compound & system & functional & remark & soft-mode frequency along a [cm-1] & soft-mode frequency along b [cm-1] & soft-mode frequency along c [cm-1] \\
\hline
(In, Sb) co-doped rutile TiO2 with 4 In and 4 Sb on Ti sites in 8 formula units & lowest arrangement found, stress-free, space group P-421m, the ideal rutile cell's axes a ≤ b & PBEsol & the same calculation in r2SCAN+rVV10 missed its lab check; undoped rutile TiO2 comes out much too soft & 105 & 105 & 267 \\